DFT results

1. hexagonal YZn3N3 (P63/mmc, hexagonal): r2SCAN shortest Zn–N bond length 1.96 Å, shortest Y–N bond length 2.40 Å
2. BaYCuTe2Se (Cmcm), N on Se's site: HSE06 E(0/-1) - E_VBM 0.03 eV, E_CBM - E(0/-1) 1.24 eV
3. YF3, H migration by the interstitial mechanism, orthorhombic, charge -1: r2SCAN (remark: this method missed its lab check) migration energy for three-dimensional diffusion 0.44 eV
4. zinc blende GaSb, In interstitial migration, +1 charge state: RPA+ on r²SCAN's orbitals (remark: r2SCAN's gap at that k-point is only 0.25 eV in one structure, and the RPA is unsure at small gaps) migration energy for three-dimensional diffusion 1.35 eV